Simulation summary

* GaOF [Pmn2$_{1}$]: the Bethe-Salpeter equation (on r2SCAN's bands) E(first bright exciton) − E(S$_{1}$) 0.000 meV
* Ca$_{2}$Na$_{2}$NCl$_{3}$ [R$\bar{3}$m]: the Bethe-Salpeter equation (on r2SCAN's bands) E(first bright exciton) − E(S$_{1}$) 67 meV, first bright exciton's total oscillator strength 0.40 per nm³, first bright exciton's oscillator strength in its most strongly absorbed polarisation 0.6 per nm³, exciton singlet–triplet splitting 39.7 meV